Mg₃CdTe₄ [#215], N-on-Te substitution, atomically ordered alloy by HSE06 hybrid DFT -> shortest N–Mg bond length, q = 0 2.05 angstrom, off-center displacement of N (charge state 0) 0.66 angstrom, shortest N–Mg bond length, q = -1 2.04 angstrom, off-center displacement of N (charge state -1) 0.08 angstrom
amorphous In2O3, O atom (neighbours In at 2.14 Å (which has 5 O), In at 2.15 Å (6 O), In at 2.21 Å (5 O), In at 2.38 Å (6 O); 2.42 Å from the defect) at an O vacancy (charge 0; the missing O was bonded to 4 In; nearest metals In at 2.0 Å, In at 2.2 Å, In at 2.5 Å, In at 2.5 Å and In at 3.4 Å) by r2SCAN with a full core hole (remark: such values missed their lab check; a learned potential made the glass; it may ionize in a larger cell) -> ΔE_onset (O K-edge XAS, relative to the same atom without the defect) -0.70 eV, O K-edge XANES centroid shift (same atom, with defect minus without) -0.16 eV
amorphous In-Ga-Zn oxide (In:Ga:Zn = 1:1:2), Zn atom (bonded to 4 O; 2.72 Å from the defect) at interstitial H (charge +1; as a hydroxyl; nearest metals Ga at 2.5 Å, In at 2.7 Å, Zn at 2.7 Å, Zn at 2.7 Å and Zn at 2.9 Å) by r2SCAN meta-GGA (remark: not checked against measurements; a learned potential made the glass; without the cell's charged background, about 0.2 eV higher per unit of positive charge; with the core hole its sign may differ) -> Zn 1s binding energy shift in the initial-state approximation, relative to the Zn mean in the pristine film 0.55 eV, Zn 1s BE shift (initial state only, same atom, defective minus pristine) 0.26 eV
Ge(001)-(2×1):Cl, reaction SiH4(g) + Cl* → SiH3* + HCl(g) (exchange with a surface group; the two bonds swap partners) at a surface Sn atom next to Ge, 2.56 nm² surface cell by ωB97M-V//r2SCAN+rVV10 (remark: not checked against measurements) -> activation barrier relative to the adsorbed state 1.84 eV, energy of the transition state above the separated reactants 1.60 eV, reverse barrier from the adsorbed products 1.59 eV, overall kinetic barrier for reaction and desorption (largest cumulative climb between any state and a later one) 1.84 eV
W(110) with half a monolayer of O adsorbed at three-fold hollows in a (2×1) pattern, surface W atom (bonded to H, 2 O and 10 W; 1.1 Å below the adsorbate-free surface's top heavy atom) beside the adsorbed product of the step NH3 → NH2* + H* (NH3 dissociates at a bond to H), at a coverage of 0.88/nm² by RPBE ΔSCF on r2SCAN+rVV10 geometries (remark: its lab check passed, but had no case like this; the product may have lower forms) -> BE(W 4f7/2) relative to the Fermi edge with single-line experimental calibration 31.77 eV, W 4f7/2 chemical shift referenced to the substrate's own W 4f7/2 line 0.38 eV
monoclinic (P21/c) HfO2 with Sc on 12.5% of the cation sites and Mo on 6.25% of the cation sites, stress-free, one quasi-random Hf26Sc4Mo2O64 cell by HSE06 on r2SCAN+rVV10 geometries (remark: not checked against measurements) -> E_HOMO − E_HOMO(polar Pca2_1 phase), anion-aligned 0.05 eV, conduction-band offset relative to the polar Pca21 phase (anion-aligned) -0.01 eV
a-Ga-Zn-O (cation ratio Ga:Zn = 2:1), O atom (of a hydroxyl; neighbours Ga at 1.92 Å (which has 4 O), Zn at 2.04 Å (4 O), Zn at 2.43 Å (5 O); H at 0.992 Å; 0.99 Å from the defect) at interstitial H (charge -1; as a hydroxyl; nearest metals Zn at 2.3 Å, Ga at 2.4 Å, Ga at 2.5 Å, Ga at 2.7 Å and Ga at 2.8 Å) by HSE06 ΔSCF on r2SCAN geometries (remark: a learned potential made the glass; metals trap two of the electrons; includes a lasting rearrangement of the glass; without the cell's charged background, about 0.2 eV higher per unit of positive charge) -> core-electron binding energy shift ΔCEBE of O 1s from the O mean in the defect-free film 1.17 eV
H abstraction from one dmpd ligand, Ru(dmpd)2* → Ru(CH₃C(CH₂)CHC(CH₂)CH₂)(dmpd)* + H*, on NH-covered Ru(10-15) (5.9 nm⁻²), 1.69 nm² cell, dmpd: 2,4-dimethylpentadienyl by rev-vdW-DF2 (remark: the layer rearranges into a higher form than its reference, and a lower one may exist; the search may have missed a lower arrangement of the layer) -> d(C–H) at the transition state for the bond being cleaved 1.44 angstrom, transition-state imaginary-mode wavenumber with immobile slab atoms, sign dropped 858 cm^-1, total net Bader charge of the adsorbed species in the TS geometry -0.73 e, ΔE_ZPE‡ for the forward reaction -0.09 eV
hydroxylated w-ZnO(0001) with a bridging OH coverage of 5.6 nm⁻², surface O atom (bonded to H and Zn; accepting an H bond from O; 0.7 Å above the adsorbate-free surface's top heavy atom) beside intact adsorbed H2S, at a coverage of 0.92/nm² by r2SCAN ΔSCF on r2SCAN+rVV10 geometries (remark: its lab check passed, but had no case like this; the slab has an unscreened polarization field; at best metastable, as a reacted form is lower; a bond of the surface opens) -> final-state contribution to the O 1s core-level shift relative to the substrate peak 1.21 eV
abstraction reaction Al(C₂H₅)₃ + F → Al(CH₃CH)(C₂H₅)₂ + HF in the gas phase by ωB97X-D3(BJ) -> doublet TS entropy relative to isolated reactants (T = 298 K, p = 1 bar) -107.2 J/(mol K), zero-point energy correction to the activation enthalpy from separated reactants (doublet pathway) -3.5 kJ/mol
MoF₆/(CH₃)₃CNH₂ thermal ALD process for Mo on Mo(110), doses: 10 Pa for 2 s then 100 Pa for 10 s, with 5 s purges by a mean-field microkinetic model on rev-vdW-DF2 (worse than guessing on published processes) (remark: this model missed its lab check; no growth of Mo, with solid MoF3 favoured; that may be false, as this functional puts deposition too far uphill) -> net Mo deposition per ALD cycle at 200 °C 0.00 atoms/nm²
amorphous In-Ga oxide (In:Ga = 2:1), In atom (bonded to 6 O; 3.48 Å from the defect) at an O vacancy holding one H (charge -1; as H on metal; the missing O was bonded to 2 In and 2 Ga; nearest metals In at 1.9 Å, Ga at 1.9 Å, Ga at 2.1 Å, In at 2.6 Å and Ga at 3.5 Å) by HSE06 on r2SCAN geometries (remark: such values missed their lab check, which had only other elements; a learned potential made the glass; metals trap two of the electrons, and in HSE06 such forms are almost never as stable as charge +1) -> ¹¹⁵In nuclear quadrupole coupling constant (C_Q) -262 MHz